| crystal | symmetry | case | theory | remark | result | experimental value |
|---|---|---|---|---|---|---|
| HfRu2Zr | #123 | - | r2SCAN meta-GGA | - | phonon-induced electrical resistivity parallel to the basal plane at 300 K 6.473 μΩ cm; e-ph resistivity at 300 K (I ∥ c) 6.787 μΩ cm; dimensionless electron–phonon coupling λel-ph 0.133; mean free path of electrons at 300 K 39.58 nm | - |
| Cd3Mg2SSe4 | #160 | - | vdW-DF2 | - | formation energy per atom -0.98 eV/atom | - |
| AgAlSTe | #9 | - | GGA-PBEsol | doubtful | εs 10.0 | - |
| AgF6Fr2Ga | #225 | -0.75% biaxial strain in the (111) plane | PET-MAD-S 1.6 (machine-learned potential) | - | min. optical phonon freq. at Γ (imag. as negative) 64.51 1/cm | - |
| Sn2GeSi | P3m1 | - | GGA-PBEsol | - | calculated energy gap 0.00 eV | - |
| AlCu2Y | #166 | - | r2SCAN meta-GGA | - | density of states N(E) averaged over approximately EF ± 0.2 eV 0.386 states/eV per atom; mean Fermi velocity ⟨vF⟩ 6.502 10⁵ m/s; isotropically averaged Drude plasma energy 5.138 eV; bare in-plane plasma frequency ωp,ab 5.733 eV; bare c-axis plasma frequency ωp,c 3.667 eV; bulk resistivity × MFP, directional mean 13.81 10⁻¹⁶ Ω m² | - |
| AlAsInP | #156 | at 1 GPa | GGA-PBEsol | - | V/N 23.8 Å^3/atom | - |
| Cl4Ge | #15 | at 3 GPa | r²SCAN+D3(BJ) | - | cell parameter a 10.91 Å; unit cell dimension b 4.932 Å; cell length c 9.771 Å; D_calc 3.030 g/cm³; average distance from each atom to its closest neighbor 2.107 Å; ⟨dNN⟩ (Ge site, 4-fold coordination) 2.108 Å | - |
| CuPt3 | #65 | - | r2SCAN meta-GGA | - | formation energy per atom -0.14 eV/atom | - |
| MgO2Zn | #123 | -3% uniaxial strain along [110] | r2SCAN meta-GGA | - | V/N 9.4 Å^3/atom | - |
| AgI | #67 | - | HSE06+D3(BJ) | - | calculated lowest direct band-gap energy E_dir 3.502 eV | AgI (wurtzite, P63mc): band gap = 2.8 eV (300 K) |
| Zr3Ge3Ta2C2 | Fmmm | - | GGA-PBEsol | - | V/N 16.3 Å^3/atom | - |
| Al2IrPt | #65 | - | HSEsol | - | density of states N(E) averaged over approximately EF ± 0.2 eV 0.176 states/eV per atom; mean Fermi velocity ⟨vF⟩ 11.43 10⁵ m/s | - |
| Al2CoFe | #225 | - | r2SCAN meta-GGA | - | second-order elastic constant C44 160.0 GPa; Poisson's ratio (Voigt–Reuss–Hill average) 0.211; longitudinal wave speed cL in a polycrystal 7.930 km s⁻¹; speed of sound (shear waves, polycrystal) 4.798 km s⁻¹; elastic Debye temperature θD 702.7 K | - |
| CaS3 | #41 | -1.5% biaxial strain in the (001) plane | PET-OMAD-S (machine-learned potential) | - | energy difference ΔE with respect to the unstrained lattice 2.141 meV per atom; half-trace of the in-plane stress tensor (compression negative) -1.072 GPa | - |
| rutile O2V | #136 | +2% uniaxial strain along [110] | HSE12s | - | largest on-site spin moment 0.883 μB; energy difference ΔE with respect to the unstrained lattice 5.947 meV per atom; σ (uniaxial, tension positive) 9.684 GPa | - |
| LiHSe | Cc | +1.6% uniaxial strain along [001] | PET-OMat-S (machine-learned potential) | - | min. optical phonon freq. at Γ (imag. as negative) 74.09 1/cm | - |
| CaP4Ru4Sr3 | #107 | - | PET-OMat-S (machine-learned potential) | - | formation energy per atom -0.85 eV/atom | - |
| H4LuY | #123 | 1 + 1 superlattice | rMS-RPBEl | - | density of states N(E) averaged over approximately EF ± 0.4 eV 0.205 states/eV per atom | - |
| AsIn6P3Sb2 | #1 | - | GGA-PBEsol | without LO-TO splitting | highest optical phonon frequency at Γ 311 1/cm | - |
| MgPd6Ta | #123 | - | DFT-LDA | - | density of states N(E) averaged over approximately EF ± 0.2 eV 0.462 states/eV per atom | - |
| Ti3MoCuNi | I4/mmm | +2% biaxial strain in the (110) plane, other dimensions held | EAM (force field) | - | energy difference ΔE with respect to the unstrained lattice 10.16 meV per atom; half-trace of the in-plane stress tensor (compression negative) 5.093 GPa | - |
| CoCuMg2Zn2 | #12 | - | GGA-PBEsol | - | incompressibility 103 GPa | - |
| BaSr3Mg2P4 | Cm | - | GGA-PBEsol | - | εs 15.7 | - |